Simulation summary

bare α-quartz SiO2(0001), closed by siloxane bridges, etch step (*O)3SiF + HF(g) + HF(g) → (*O)2SiF2 + *OH + HF(g) (HF breaking the Si-O back bond, with a second HF as the proton's relay; once the site has reacted with 1 HF), 1.44 nm² cell by r²SCAN+rVV10 → outward surface dipole change per cell from before to after the step, with any gas-phase product removed 0.03 e Å
hydrogen-passivated Si(100)-2×1 surface with one H bonded to each dimer Si atom, reaction Si-H* + Ti(NMe2)4 → Si-NMe2* + TiH(NMe2)3 (ligand's swap with surface hydrogen), periodic cell with a 1.18 nm² cross section by r²SCAN+rVV10 → Δμ_z per cell (z outward, surface after the step minus surface before, any gaseous product removed) 0.19 e Å